Calculated properties

the reaction Ru(tmm)(CO)3* + O* → Ru(CO)3* + CH2C(CH2)CH2O* on Ru(0001) (tmm: trimethylenemethane) was studied in r²SCAN+rVV10//rev-vdW-DF2 (remark: this method puts whole depositions too far uphill), where its reaction energy E_rxn, non-interacting separate adsorbates equals 0.10 eV. Within RPBE on rescaled rev-vdW-DF2 geometries, Zn substituting for one Ir atom in the outermost plane of stepped Ir(211) (remark: the same calculation in rev-vdW-DF2 missed its lab check on pure metals) is found to have an energy to replace one iridium atom with zinc using the elemental solids as reservoirs of -1.21 eV and an E_segr from a like site at 4.6 Å depth to this site (negative if exothermic) of -1.30 eV. SiMe3(OMe) adsorbed on TiN(111), with a full layer of NH in the places of the next N (coverage 1.08 per nm², intact) was studied in r²SCAN+rVV10 (remark: an idealized termination), where its slab deformation energy equals 0.03 eV, its E_def(adsorbate) equals 0.00 eV, its interaction energy between the deformed adsorbate and the deformed surface equals -0.56 eV and its Ec^nl contribution to E_ads equals -0.39 eV. the elementary step Al(CH3)3Br* + TiBr3* → Al(CH3)2Br* + Ti(CH3)Br3* on the Al-terminated (110) surface of γ-TiAl was studied in RPBE//rev-vdW-DF2 (remark: this method puts whole depositions too far uphill; may include the slab's own magnetism), where its reaction energy E_rxn, non-interacting separate adsorbates equals -0.37 eV. Within r²SCAN, Ga interstitial in hydrogenated amorphous silicon nitride (a-SiN:H, 20 at.% H) (charge +1, mean over cells) (remark: the glass is a bond-switching model; the guest binds to a flaw of the glass in some cells) is found to have a Q_Bader(Ga) at the initial minimum of the migration path of 1.01 e, a net magnetic moment (spin) before the hop of 0 μ_B, a distance between Ga and the closest neighboring atom in the initial configuration for migration of 1.73 Å and a host strain energy at the start of the migration path of 3.60 eV. the cyclic adsorbate cyclo[CH2CH2CH2CH2CH2CH2CH2CH] on a Rh(111) slab was studied in rev-vdW-DF2, where its Bader net charge Q_ads equals -0.06 e, its work function change upon adsorption at one adsorbate per 1.01 nm² equals -1.01 eV and its largest harmonic frequency of the adsorbed species equals 2971 cm-1. the isolated neutral Sc–Zr diatomic system (lowest electronic state found, spin-unrestricted) was studied in scalar-relativistic r²SCAN, where its ⟨S²⟩(R = 2 Å) equals 0.76 and its ⟨S²⟩(R = 2.2 Å) equals 4.01. Within collision theory for hard spheres 5 Å across, the ligand redistribution NiCl2(g) + Al(CH3)3(g) → Ni(CH3)Cl(g) + Al(CH3)2Cl(g) (remark: not checked against measurements; no saddle was found, and the real rate may be far lower; the pair may be trapped as a complex) is found to have a decadic logarithm of an upper limit on the reaction rate constant in cm³ per molecule per second at 100 °C in the high-pressure limit of -9.5, a decadic logarithm of an upper limit on the reaction rate constant in cm³ per molecule per second at 200 °C in the high-pressure limit of -9.4, a decadic logarithm of an upper limit on the reaction rate constant in cm³ per molecule per second at 300 °C in the high-pressure limit of -9.4 and a decadic logarithm of an upper limit on the reaction rate constant in cm³ per molecule per second at 400 °C in the high-pressure limit of -9.4.